Relaxed structures from a DFT study of these cases:
- MoCl5 adsorbed on a full inhibitor layer of (dimethylamino)trimethylsilane (bound by SiMe3(NMe2) + H* → SiC3H9* + C2H7N; 3.1 per nm²) on hydroxylated monoclinic HfO2(-111), with 2.3 terminal OH and 2.3 bridging OH per nm²
- the reaction O-H* + MoCl5 → O-MoCl4* + HCl at a full inhibitor layer of (dimethylamino)trimethylsilane (bound by SiMe3(NMe2) + H* → SiC3H9* + C2H7N; 3.1 per nm²) on hydroxylated monoclinic HfO2(-111), with 2.3 terminal OH and 2.3 bridging OH per nm²
- the reaction MoCl5 → MoCl4* + Cl* at a full inhibitor layer of (dimethylamino)trimethylsilane (bound by SiMe3(NMe2) + H* → SiC3H9* + C2H7N; 3.1 per nm²) on hydroxylated monoclinic HfO2(-111), with 2.3 terminal OH and 2.3 bridging OH per nm²
- the reaction O-[C3H9Si]* + MoCl5 → O-MoCl4* + [C3H9Si]Cl at a full inhibitor layer of (dimethylamino)trimethylsilane (bound by SiMe3(NMe2) + H* → SiC3H9* + C2H7N; 3.1 per nm²) on hydroxylated monoclinic HfO2(-111), with 2.3 terminal OH and 2.3 bridging OH per nm²
- MoCl5 adsorbed on a full inhibitor layer of (dimethylamino)trimethylsilane (bound by SiMe3(NMe2) + H* → SiC3H9* + C2H7N; 3.1 per nm²), less one molecule per cell, on hydroxylated monoclinic HfO2(-111), with 2.3 terminal OH and 2.3 bridging OH per nm²
- the reaction O-H* + MoCl5 → O-MoCl4* + HCl at a full inhibitor layer of (dimethylamino)trimethylsilane (bound by SiMe3(NMe2) + H* → SiC3H9* + C2H7N; 3.1 per nm²), less one molecule per cell, on hydroxylated monoclinic HfO2(-111), with 2.3 terminal OH and 2.3 bridging OH per nm²
- the reaction O-[C3H9Si]* + MoCl5 → O-MoCl4* + [C3H9Si]Cl at a full inhibitor layer of (dimethylamino)trimethylsilane (bound by SiMe3(NMe2) + H* → SiC3H9* + C2H7N; 3.1 per nm²), less one molecule per cell, on hydroxylated monoclinic HfO2(-111), with 2.3 terminal OH and 2.3 bridging OH per nm²

They can include metastable forms and reference structures, such as a clean host or a free molecule. Learned potentials proposed many of the starting structures, and made any amorphous part.

A slab (C12Cl5H44Hf36MoO78Si4, net moment 1 μB), relaxed in r2SCAN+rVV10 with the first 45 atoms held:
180
Lattice="11.8704 0 0 -4.9449 11.0328 0 0 0 32.5" pbc="T T F"
H 5.751 0.775 6.004
H 0.148 4.439 6
H 6.411 8.122 6.001
O 6.536 0.742 6.556
O 0.933 4.409 6.553
O 7.196 8.091 6.554
H 7.313 2.317 6.789
H 1.708 5.995 6.787
H -3.897 9.674 6.787
O 7.827 3.063 7.194
O 2.221 6.74 7.193
O -3.384 10.418 7.194
O 10.59 0.437 7.717
O 4.985 4.115 7.717
O -0.62 7.793 7.717
O 4.18 0.523 7.891
O -1.425 4.201 7.891
O 4.84 7.878 7.891
O 1.743 1.992 8.309
Hf 9.5 2.307 8.263
O 8.008 5.67 8.308
Hf 3.895 5.984 8.263
O 2.403 9.348 8.307
Hf -1.71 9.662 8.263
Hf 6.26 0.164 8.485
O 8.253 0.694 8.528
Hf 3.756 2.563 8.468
Hf 0.655 3.841 8.484
O 2.648 4.372 8.528
Hf -1.849 6.241 8.467
Hf 6.92 7.519 8.484
O -2.957 8.05 8.527
Hf 4.416 9.918 8.467
Hf 0.508 0.409 8.787
Hf 6.774 4.087 8.787
Hf 1.168 7.764 8.787
O 5.817 2.115 9.188
O 0.213 5.793 9.187
O 6.478 9.47 9.187
O -0.555 2.245 9.378
O 5.71 5.923 9.378
O 0.105 9.6 9.378
O 8.502 3.201 9.729
O 2.897 6.879 9.728
O -2.708 10.556 9.728
O 3.709 2.776 10.433
O -1.9 6.458 10.437
O 4.358 10.136 10.431
O 6.617 0.149 10.786
O 1.013 3.851 10.798
O 7.276 7.496 10.785
O 0.196 0.299 10.944
O 6.47 3.977 10.943
O 0.869 7.653 10.943
Hf 5.499 1.973 11.297
Hf -0.124 5.663 11.296
Hf 6.154 9.336 11.291
Hf 5.997 5.956 11.542
Hf 0.389 9.639 11.55
O 4.222 0.409 11.601
Hf -0.27 2.292 11.562
O -1.389 4.094 11.582
O 4.882 7.767 11.584
O 9.637 1.678 11.705
O 4.016 5.362 11.679
Hf 2.915 7.186 11.737
O -1.577 9.024 11.681
Hf -2.701 10.828 11.745
Hf 8.515 3.486 11.763
Hf 8.358 0.124 11.994
Hf 2.765 3.796 11.976
Hf -2.859 7.479 12.004
O 1.785 1.79 12.305
O 2.433 9.157 12.348
O 8.035 5.47 12.35
O 7.238 1.95 12.51
O 1.631 5.648 12.549
O -3.979 9.296 12.489
O 4.552 2.986 12.849
O 5.175 10.308 12.847
O -1.064 6.655 12.864
O -0.238 2.643 13.58
O 5.979 6.244 13.574
O 0.393 9.927 13.579
O 8.835 3.516 13.947
O 3.232 7.204 13.892
O -2.376 10.841 13.911
O 8.027 0 14.107
O 2.441 3.679 14.068
O -3.196 7.355 14.105
Hf 1.5 1.659 14.413
Hf 7.752 5.349 14.475
Hf 2.147 9.048 14.482
Hf 2.01 5.646 14.725
O 0.229 0.09 14.785
O 5.614 1.381 14.81
Hf 4.502 3.201 14.809
Hf -1.107 6.899 14.823
O 6.278 8.73 14.842
Hf 5.162 10.572 14.802
Hf 7.621 1.939 14.86
O 6.507 3.763 14.949
O 0.068 5.089 14.875
O 0.927 7.467 14.947
Hf -3.612 9.3 14.876
Hf -1.215 3.487 15.147
Hf 5.009 7.155 15.052
Hf -0.6 10.814 15.064
O 9.718 1.552 15.378
O 3.973 5.247 15.44
O -1.512 8.88 15.389
O 3.265 1.656 15.495
O -2.346 5.355 15.506
O 3.916 9.002 15.53
O 0.501 2.538 15.987
O 6.667 6.259 16.065
O 1.104 10.029 16.112
H 1.604 10.767 16.504
O 7.418 1.579 16.82
H 0.89 2.674 16.86
O -3.807 9.399 16.851
O 1.783 5.718 17.084
H 3.329 0.537 17.358
H 4.682 10.696 17.638
H -0.15 0.978 17.677
H 6.446 3.654 17.667
Si 6.579 6.101 17.725
Cl -0.748 4.401 17.763
H 4.827 4.374 17.772
H 4.433 7.411 17.76
H 5.874 8.461 17.787
H 3.218 9.752 17.924
H -1.045 9.956 17.927
C 5.853 4.445 18.135
H 8.846 5.343 18.107
H -3.061 7.101 18.066
C -1.718 10.796 18.129
C 5.45 7.526 18.164
Cl 2.54 3.062 18.273
Si -3.475 10.174 18.251
C 3.813 10.588 18.295
Si 7.811 1.168 18.36
C 8.281 6.217 18.426
C 0.232 0.501 18.582
Mo 1.47 5.061 18.656
H 9.849 2.491 18.906
H 0.798 10.998 19.004
H 11.252 0.083 19.122
H 3.552 0.244 19.052
H 5.515 1.709 19.137
H 0.659 1.279 19.22
H 5.83 4.263 19.212
H 5.3 7.634 19.239
C 6.224 0.896 19.311
C 8.833 2.41 19.287
H 8.397 3.41 19.3
H 4.209 10.312 19.274
Cl 0.312 7.39 19.359
H 8.281 6.228 19.518
C -3.542 9.118 19.794
Cl 3.255 5.781 19.929
H -2.72 8.408 19.874
H 7.39 8.571 19.887
H 8.908 2.074 20.326
H 6.41 0.841 20.388
H 2.428 9.743 20.372
Cl 0.425 4.208 20.607
H -3.479 9.808 20.642
H -0.654 10.093 20.862
H 3.27 8.31 20.976
C 2.457 9.006 21.172
Si 0.825 8.156 21.33
C -0.536 9.366 21.666
H -1.492 8.868 21.825
H 2.667 9.534 22.107
H 1.628 6.077 22.419
H -0.115 6.27 22.631
C 0.834 6.802 22.586
H -0.284 9.914 22.579
H 1.002 7.286 23.556

A slab (C9Cl4H35Hf36MoO78Si3, net moment 1 μB), relaxed in r2SCAN+rVV10 with the first 45 atoms held:
166
Lattice="11.8704 0 0 -4.9449 11.0328 0 0 0 32.5" pbc="T T F"
H 5.751 0.775 6.004
H 0.148 4.439 6
H 6.411 8.122 6.001
O 6.536 0.742 6.556
O 0.933 4.409 6.553
O 7.196 8.091 6.554
H 7.313 2.317 6.789
H 1.708 5.995 6.787
H -3.897 9.674 6.787
O 7.827 3.063 7.194
O 2.221 6.74 7.193
O -3.384 10.418 7.194
O 10.59 0.437 7.717
O 4.985 4.115 7.717
O -0.62 7.793 7.717
O 4.18 0.523 7.891
O -1.425 4.201 7.891
O 4.84 7.878 7.891
O 1.743 1.992 8.309
Hf 9.5 2.307 8.263
O 8.008 5.67 8.308
Hf 3.895 5.984 8.263
O 2.403 9.348 8.307
Hf -1.71 9.662 8.263
Hf 6.26 0.164 8.485
O 8.253 0.694 8.528
Hf 3.756 2.563 8.468
Hf 0.655 3.841 8.484
O 2.648 4.372 8.528
Hf -1.849 6.241 8.467
Hf 6.92 7.519 8.484
O -2.957 8.05 8.527
Hf 4.416 9.918 8.467
Hf 0.508 0.409 8.787
Hf 6.774 4.087 8.787
Hf 1.168 7.764 8.787
O 5.817 2.115 9.188
O 0.213 5.793 9.187
O 6.478 9.47 9.187
O -0.555 2.245 9.378
O 5.71 5.923 9.378
O 0.105 9.6 9.378
O 8.502 3.201 9.729
O 2.897 6.879 9.728
O -2.708 10.556 9.728
O 3.709 2.775 10.427
O -1.901 6.471 10.445
O 4.365 10.14 10.431
O 6.618 0.152 10.777
O 1.008 3.853 10.793
O 7.288 7.495 10.8
O 0.197 0.297 10.944
O 6.472 3.98 10.942
O 0.867 7.655 10.946
Hf 5.504 1.969 11.292
Hf -0.141 5.671 11.306
Hf 6.163 9.336 11.294
Hf 6.003 5.959 11.547
Hf 0.389 9.642 11.544
O 4.215 0.413 11.579
Hf -0.269 2.296 11.554
O -1.394 4.09 11.572
O 4.886 7.77 11.57
O 9.643 1.679 11.71
O 4.016 5.367 11.685
Hf 2.92 7.198 11.73
O -1.574 9.021 11.708
Hf -2.702 10.832 11.748
Hf 8.511 3.484 11.766
Hf 8.36 0.128 11.989
Hf 2.767 3.792 11.955
Hf -2.845 7.466 12.039
O 1.768 1.796 12.305
O 2.437 9.169 12.334
O 8.038 5.462 12.368
O 7.237 1.947 12.504
O 1.629 5.648 12.532
O -3.973 9.295 12.508
O 4.55 2.984 12.837
O 5.182 10.313 12.849
O -1.08 6.602 12.911
O -0.234 2.682 13.587
O 5.996 6.259 13.574
O 0.413 9.983 13.555
O 8.83 3.498 13.945
O 3.25 7.229 13.873
O -2.391 10.892 13.904
O 2.422 3.673 14.04
O 8.045 0.014 14.102
O -3.203 7.341 14.151
Hf 1.502 1.685 14.43
Hf 7.752 5.344 14.496
Hf 2.142 9.063 14.469
Hf 2.016 5.646 14.645
O 0.227 0.114 14.818
O 5.62 1.393 14.794
Hf 4.508 3.211 14.793
O 0.917 7.48 14.815
O 6.271 8.737 14.829
Hf 5.163 10.572 14.805
Hf 7.614 1.921 14.892
Hf -1.115 6.915 14.914
Hf -3.613 9.314 14.863
O 6.521 3.75 14.975
O 0.085 5.101 15.04
Hf 5.006 7.167 15.045
Hf -0.602 10.839 15.039
Hf -1.239 3.474 15.13
O 3.986 5.235 15.345
O -1.521 8.937 15.309
O 9.723 1.566 15.419
O 3.272 1.687 15.508
O -2.356 5.308 15.533
O 3.912 9.018 15.536
O 0.529 2.602 16.031
O 6.603 6.219 16.096
O 1.077 10.026 16.085
H 1.591 10.763 16.473
O 7.394 1.406 16.829
O -3.806 9.338 16.834
O 1.979 5.929 16.902
H 0.714 2.455 16.964
H 11.399 0.728 17.516
H 3.019 0.849 17.536
H 6.171 3.426 17.577
H 4.549 4.18 17.599
Cl -0.645 7.271 17.642
Si 6.333 5.902 17.714
H 4.16 7.192 17.667
H 4.387 10.244 17.897
H -1.186 10.278 17.857
Cl -0.936 4.13 18.049
C 5.565 4.23 18
H 5.54 8.236 18.058
H 2.791 9.538 18.112
H 8.6 5.203 18.231
Mo 0.925 5.551 18.178
C 5.119 7.238 18.204
Si -3.607 10.159 18.233
C -1.947 11.001 18.182
H 8.457 6.945 18.316
Si 7.628 0.976 18.406
C -0.028 0.392 18.458
C 3.467 10.314 18.478
C 7.957 6.014 18.575
H 0.354 1.278 18.977
H 9.722 2.149 19.022
Cl 2.063 3.683 19.002
H 5.287 1.605 19.063
H 5.483 4.045 19.076
H 0.589 10.89 19.078
H 6.093 11.024 19.077
H 3.295 0.305 19.176
C 6.001 0.816 19.303
C 8.683 2.183 19.343
H 8.326 3.211 19.261
H 4.84 7.15 19.258
H 3.718 10.069 19.516
H 7.875 5.947 19.662
H -2.764 8.437 19.848
C -3.626 9.102 19.773
H 7.338 8.504 19.873
Cl 1.455 6.723 20.039
H 6.178 0.843 20.382
H 8.663 1.914 20.404
H -3.589 9.786 20.627

A slab (C9Cl5H36Hf36MoO78Si3, net moment 1 μB), relaxed in r2SCAN+rVV10 with the first 45 atoms held:
168
Lattice="11.8704 0 0 -4.9449 11.0328 0 0 0 30" pbc="T T F"
H 5.751 0.775 6.004
H 0.148 4.439 6
H 6.411 8.122 6.001
O 6.536 0.742 6.556
O 0.933 4.409 6.553
O 7.196 8.091 6.554
H 7.313 2.317 6.789
H 1.708 5.995 6.787
H -3.897 9.674 6.787
O 7.827 3.063 7.194
O 2.221 6.74 7.193
O -3.384 10.418 7.194
O 10.59 0.437 7.717
O 4.985 4.115 7.717
O -0.62 7.793 7.717
O 4.18 0.523 7.891
O -1.425 4.201 7.891
O 4.84 7.878 7.891
O 1.743 1.992 8.309
Hf 9.5 2.307 8.263
O 8.008 5.67 8.308
Hf 3.895 5.984 8.263
O 2.403 9.348 8.307
Hf -1.71 9.662 8.263
Hf 6.26 0.164 8.485
O 8.253 0.694 8.528
Hf 3.756 2.563 8.468
Hf 0.655 3.841 8.484
O 2.648 4.372 8.528
Hf -1.849 6.241 8.467
Hf 6.92 7.519 8.484
O -2.957 8.05 8.527
Hf 4.416 9.918 8.467
Hf 0.508 0.409 8.787
Hf 6.774 4.087 8.787
Hf 1.168 7.764 8.787
O 5.817 2.115 9.188
O 0.213 5.793 9.187
O 6.478 9.47 9.187
O -0.555 2.245 9.378
O 5.71 5.923 9.378
O 0.105 9.6 9.378
O 8.502 3.201 9.729
O 2.897 6.879 9.728
O -2.708 10.556 9.728
O 3.699 2.796 10.439
O -1.891 6.473 10.437
O 4.361 10.117 10.421
O 6.614 0.137 10.783
O 1.028 3.849 10.794
O 7.274 7.498 10.793
O 0.211 0.314 10.945
O 6.467 3.988 10.942
O 0.867 7.642 10.949
Hf 5.477 1.984 11.297
Hf -0.106 5.658 11.301
Hf 6.158 9.325 11.285
Hf -0.262 2.305 11.535
O -1.394 4.096 11.53
Hf 0.392 9.628 11.543
O 4.219 0.407 11.571
Hf 5.993 5.964 11.575
O 4.88 7.76 11.623
O 9.646 1.686 11.71
Hf 8.51 3.506 11.737
O 4.02 5.351 11.681
O -1.573 9.026 11.698
Hf -2.698 10.851 11.744
Hf 2.91 7.14 11.764
Hf 8.363 0.127 11.949
Hf 2.763 3.809 12.029
Hf -2.844 7.473 11.999
O 1.787 1.823 12.347
O 8.024 5.49 12.338
O 2.452 9.11 12.356
O 7.237 1.963 12.475
O -3.971 9.302 12.485
O 1.622 5.63 12.575
O 5.175 10.308 12.807
O 4.53 2.965 12.865
O -1.073 6.588 12.889
O -0.187 2.781 13.542
O 5.948 6.219 13.632
O 0.409 9.943 13.555
O 8.834 3.532 13.877
O -2.362 10.876 13.873
O 8.024 0.022 14.024
O 3.275 7.098 14.031
O -3.187 7.363 14.106
O 2.512 3.759 14.185
Hf 1.489 1.7 14.449
Hf 7.741 5.357 14.454
Hf 2.148 9.05 14.458
O 0.21 0.17 14.618
O 5.616 1.359 14.741
Hf 5.156 10.643 14.742
Hf 7.616 1.935 14.753
Hf -1.123 6.901 14.848
Hf -3.576 9.365 14.792
Hf 4.534 3.117 14.869
O 6.527 3.755 14.9
O 0.92 7.471 14.89
O 6.309 8.815 14.854
Hf -1.255 3.486 15.047
Hf 1.997 5.662 14.957
O 0.086 5.105 15.096
Hf 5.083 7.298 15.147
Hf -0.601 10.804 15.05
O 9.713 1.601 15.276
O -1.504 8.903 15.289
O 3.933 9.117 15.423
O 3.246 1.595 15.5
O -2.345 5.298 15.507
O 4.018 5.121 15.849
O 6.793 6.371 16.025
O 0.382 2.549 16.07
O 1.128 10.037 16.074
H 1.638 10.792 16.456
O 7.463 1.327 16.675
O -3.653 9.817 16.707
H 0.905 2.918 16.802
H -0.405 7.853 16.878
H 6.815 6.073 16.954
H -1.173 6.189 17.142
O 2.062 5.818 17.208
Cl 5.16 2.917 17.457
H 5.424 10.99 17.476
C -0.585 7.015 17.553
Cl 4.426 7.39 17.619
H 10.352 2.782 17.675
H 8.846 3.773 17.68
H 3.947 10.013 17.69
H 3.638 0.447 17.769
H -0.732 9.781 17.807
Mo 3.948 4.937 17.861
Si 8.353 1.353 18.058
C 9.372 2.932 18.146
C 4.506 10.871 18.068
Cl 2.382 3.2 18.27
H -1.206 7.433 18.348
H 1.727 8.796 18.323
Si -3.206 10.009 18.268
C -1.396 10.509 18.277
H 0.453 1.106 18.4
Si 0.988 6.457 18.373
H -3.256 7.534 18.637
Cl 6.225 5.259 18.75
C 0.805 0.361 19.117
H -0.255 4.456 19.088
C 1.608 8.053 19.117
H 4.835 10.615 19.077
H 9.569 3.226 19.18
C -3.57 8.423 19.187
H 7.219 8.334 19.329
H -1.019 10.679 19.289
H 6.487 0.453 19.411
C 7.228 1.247 19.541
C 0.306 5.235 19.609
H 6.693 2.182 19.718
H 2.533 7.998 19.684
H 6.865 11.022 19.666
H 1.455 0.872 19.83
H 0.82 8.416 19.785
Cl 3.51 5.545 20.05
H -0.416 5.798 20.211
H -3.108 8.396 20.178
H 1.014 4.757 20.276
H 7.806 1.017 20.44

A slab (C9Cl5H36Hf36MoO78Si3, net moment 1 μB), relaxed in r2SCAN+rVV10 with the first 45 atoms held:
168
Lattice="11.8704 0 0 -4.9449 11.0328 0 0 0 30" pbc="T T F"
H 5.751 0.775 6.004
H 0.148 4.439 6
H 6.411 8.122 6.001
O 6.536 0.742 6.556
O 0.933 4.409 6.553
O 7.196 8.091 6.554
H 7.313 2.317 6.789
H 1.708 5.995 6.787
H -3.897 9.674 6.787
O 7.827 3.063 7.194
O 2.221 6.74 7.193
O -3.384 10.418 7.194
O 10.59 0.437 7.717
O 4.985 4.115 7.717
O -0.62 7.793 7.717
O 4.18 0.523 7.891
O -1.425 4.201 7.891
O 4.84 7.878 7.891
O 1.743 1.992 8.309
Hf 9.5 2.307 8.263
O 8.008 5.67 8.308
Hf 3.895 5.984 8.263
O 2.403 9.348 8.307
Hf -1.71 9.662 8.263
Hf 6.26 0.164 8.485
O 8.253 0.694 8.528
Hf 3.756 2.563 8.468
Hf 0.655 3.841 8.484
O 2.648 4.372 8.528
Hf -1.849 6.241 8.467
Hf 6.92 7.519 8.484
O -2.957 8.05 8.527
Hf 4.416 9.918 8.467
Hf 0.508 0.409 8.787
Hf 6.774 4.087 8.787
Hf 1.168 7.764 8.787
O 5.817 2.115 9.188
O 0.213 5.793 9.187
O 6.478 9.47 9.187
O -0.555 2.245 9.378
O 5.71 5.923 9.378
O 0.105 9.6 9.378
O 8.502 3.201 9.729
O 2.897 6.879 9.728
O -2.708 10.556 9.728
O 3.706 2.797 10.433
O -1.899 6.477 10.435
O 4.375 10.142 10.431
O 6.623 0.149 10.785
O 1.016 3.837 10.781
O 7.284 7.517 10.799
O 0.207 0.301 10.949
O 6.47 3.982 10.944
O 0.86 7.655 10.944
Hf 5.489 1.98 11.29
Hf -0.114 5.659 11.29
Hf 6.16 9.329 11.296
Hf -0.261 2.29 11.538
O -1.394 4.089 11.55
O 4.218 0.416 11.56
Hf 5.994 5.973 11.558
O 4.878 7.762 11.562
Hf 0.39 9.641 11.551
O 9.645 1.667 11.723
Hf 8.513 3.491 11.74
O 4.031 5.359 11.705
O -1.579 9.037 11.711
Hf -2.695 10.856 11.749
Hf 2.907 7.165 11.756
Hf 8.365 0.108 11.982
Hf 2.749 3.813 11.999
Hf -2.848 7.482 12.013
O 1.79 1.813 12.335
O 8.034 5.479 12.332
O 2.433 9.145 12.336
O 7.233 1.946 12.506
O 1.624 5.634 12.513
O -3.97 9.316 12.535
O 4.537 2.977 12.851
O -1.086 6.612 12.864
O 5.166 10.234 12.869
O -0.199 2.712 13.538
O 6.02 6.331 13.599
O 0.406 9.986 13.57
O 8.824 3.524 13.88
O 3.254 7.192 13.931
O -2.332 10.928 13.903
O 2.44 3.705 14.122
O -3.182 7.37 14.129
O 3.096 11.027 14.08
Hf 7.766 5.355 14.448
Hf 1.51 1.716 14.461
Hf 2.155 9.049 14.46
O 0.201 0.173 14.625
O 5.615 1.396 14.818
Hf 7.614 1.927 14.784
Hf 4.517 3.216 14.805
Hf -1.103 6.892 14.82
O 0.898 7.492 14.844
Hf -3.559 9.399 14.821
Hf 5.174 10.587 14.815
O 0.047 5.09 14.933
Hf 2.023 5.671 14.868
Hf -1.253 3.491 15.011
O 6.537 3.764 14.953
Hf 5.033 7.172 15.14
O 6.363 8.799 15.109
Hf -0.585 10.829 15.088
O 9.719 1.588 15.298
O -1.488 8.889 15.323
O 4.122 5.234 15.381
O -2.356 5.306 15.521
O 3.928 9.009 15.517
O 3.268 1.705 15.581
O 0.392 2.617 16.096
O 6.768 6.248 16.078
O 1.15 10.033 16.078
H 1.66 10.777 16.475
O 7.485 1.333 16.73
H 0.905 3.198 16.671
H 7.251 6.768 16.725
O -3.387 10.138 16.687
O 1.896 5.766 16.869
H -0.887 7.545 17.25
H 10.646 0.249 17.332
H -1.309 5.803 17.454
H 4.427 10.041 17.61
H 4.329 0.505 17.679
H 8.748 3.758 17.749
H 10.321 2.922 17.821
C -0.737 6.638 17.857
H -0.51 9.774 17.935
Si 8.463 1.293 18.044
Cl 4.767 7.186 17.99
H 1.851 8.634 18.037
C 4.842 10.994 17.954
H 2.019 2.033 18.106
Cl 4.591 3.906 18.073
C 9.311 2.962 18.248
Si 1.084 6.292 18.184
Si -2.893 10.601 18.166
C -1.02 10.686 18.248
H 0.409 1.439 18.543
C 1.478 1.274 18.676
H -1.19 6.889 18.823
C 1.699 7.925 18.856
H 5.255 10.806 18.951
Cl 7.638 6.087 19.115
H 0.558 4.075 19.178
H 9.426 3.26 19.294
H -2.932 8.432 19.342
H 7.326 9.154 19.323
H -0.71 10.884 19.279
Mo 5.526 5.415 19.379
H 2.619 7.863 19.432
C -3.48 9.371 19.443
H 2.099 10.854 19.411
C 7.379 0.859 19.502
H 6.491 1.493 19.53
C 1.122 4.957 19.496
H 0.924 8.342 19.508
H 1.718 1.426 19.733
H 2.134 4.623 19.731
H 0.67 5.315 20.426
H 7.9 0.962 20.457
H -3.32 9.741 20.458
Cl 6.272 3.874 20.906
Cl 4.38 6.417 21.02

A slab (C9H36Hf36O78Si3), relaxed in r2SCAN+rVV10 with the first 45 atoms held:
162
Lattice="11.8704 0 0 -4.9449 11.0328 0 0 0 27.5" pbc="T T F"
H 5.751 0.775 6.004
H 0.148 4.439 6
H 6.411 8.122 6.001
O 6.536 0.742 6.556
O 0.933 4.409 6.553
O 7.196 8.091 6.554
H 7.313 2.317 6.789
H 1.708 5.995 6.787
H -3.897 9.674 6.787
O 7.827 3.063 7.194
O 2.221 6.74 7.193
O -3.384 10.418 7.194
O 10.59 0.437 7.717
O 4.985 4.115 7.717
O -0.62 7.793 7.717
O 4.18 0.523 7.891
O -1.425 4.201 7.891
O 4.84 7.878 7.891
O 1.743 1.992 8.309
Hf 9.5 2.307 8.263
O 8.008 5.67 8.308
Hf 3.895 5.984 8.263
O 2.403 9.348 8.307
Hf -1.71 9.662 8.263
Hf 6.26 0.164 8.485
O 8.253 0.694 8.528
Hf 3.756 2.563 8.468
Hf 0.655 3.841 8.484
O 2.648 4.372 8.528
Hf -1.849 6.241 8.467
Hf 6.92 7.519 8.484
O -2.957 8.05 8.527
Hf 4.416 9.918 8.467
Hf 0.508 0.409 8.787
Hf 6.774 4.087 8.787
Hf 1.168 7.764 8.787
O 5.817 2.115 9.188
O 0.213 5.793 9.187
O 6.478 9.47 9.187
O -0.555 2.245 9.378
O 5.71 5.923 9.378
O 0.105 9.6 9.378
O 8.502 3.201 9.728
O 2.897 6.879 9.728
O -2.708 10.556 9.728
O 3.706 2.781 10.434
O -1.906 6.467 10.438
O 4.367 10.138 10.433
O 6.618 0.149 10.789
O 1.012 3.832 10.783
O 7.283 7.507 10.789
O 0.204 0.298 10.947
O 6.476 3.981 10.941
O 0.862 7.656 10.94
Hf 5.493 1.976 11.295
Hf -0.121 5.662 11.297
Hf 6.159 9.329 11.294
Hf -0.262 2.284 11.543
Hf 6.002 5.964 11.539
O 4.222 0.415 11.596
O -1.389 4.092 11.583
O 4.881 7.764 11.576
Hf 0.388 9.637 11.553
O 9.637 1.673 11.712
Hf 8.514 3.492 11.748
O 4.032 5.36 11.693
Hf 2.907 7.17 11.745
O -1.583 9.038 11.693
Hf -2.7 10.845 11.754
Hf 8.362 0.111 11.989
Hf 2.757 3.804 11.982
Hf -2.852 7.483 12.017
O 1.787 1.8 12.339
O 2.43 9.146 12.345
O 8.044 5.475 12.354
O 7.237 1.951 12.508
O 1.63 5.631 12.5
O -3.974 9.305 12.518
O 4.555 2.999 12.848
O -1.071 6.67 12.861
O 5.172 10.269 12.86
O -0.235 2.635 13.551
O 6.038 6.311 13.565
O 0.396 9.932 13.582
O 8.802 3.538 13.914
O 3.221 7.189 13.905
O -2.364 10.896 13.924
O 2.439 3.675 14.088
O -3.193 7.349 14.144
O 3.084 11.017 14.093
Hf 1.492 1.7 14.472
Hf 7.765 5.371 14.487
Hf 2.143 9.032 14.48
O 0.203 0.156 14.737
O 5.611 1.39 14.777
Hf 7.608 1.93 14.807
Hf 4.506 3.21 14.807
O 0.007 5.072 14.767
Hf 2.009 5.611 14.812
Hf -1.103 6.885 14.83
Hf 5.163 10.569 14.81
Hf -3.582 9.358 14.86
Hf -1.252 3.48 15.029
O 6.527 3.779 15.023
Hf 5.011 7.159 15.033
O 0.928 7.45 14.976
O 6.323 8.758 14.961
Hf -0.591 10.822 15.078
O 9.705 1.566 15.324
O -1.486 8.885 15.341
O 4.107 5.246 15.372
O 3.918 8.993 15.538
O 3.27 1.684 15.567
O -2.344 5.321 15.568
O 0.441 2.697 16.097
O 6.631 6.286 16.144
O 1.137 10.043 16.098
H 0.965 3.415 16.509
H 1.638 10.784 16.501
H 6.357 5.547 16.699
O 7.426 1.44 16.758
O 1.778 5.186 16.763
O -3.574 9.831 16.773
H -0.283 7.531 17.322
H 10.339 0.014 17.568
H 3.909 0.42 17.706
H 10.398 2.776 17.736
H -1.079 5.967 17.706
H 8.953 3.835 17.759
H 2.577 8.03 17.766
H -0.628 9.713 17.848
H 3.937 10.046 17.804
C -0.318 6.687 18.025
Si 8.345 1.427 18.114
H 1.082 1.464 18.197
C 9.431 2.961 18.218
Si 1.383 5.905 18.173
C 4.479 10.925 18.162
Si -3.07 10.162 18.286
C -1.227 10.523 18.264
C 2.619 7.259 18.542
H 3.64 6.867 18.579
C 1.064 0.675 18.953
H -0.658 7.108 18.975
H -3.017 7.781 18.958
H 0.025 0.519 19.245
H 4.81 10.706 19.181
H 9.653 3.232 19.254
H 0.649 3.821 19.298
H -0.852 10.719 19.273
H 7.336 8.544 19.427
C -3.453 8.693 19.372
H 6.564 0.475 19.533
C 1.367 4.615 19.521
H 2.42 7.752 19.498
C 7.18 1.378 19.573
H 6.503 2.237 19.565
H 2.349 4.147 19.626
H 1.605 1.039 19.831
H -3.08 8.819 20.392
H 7.714 1.379 20.525
H 1.096 5.045 20.489
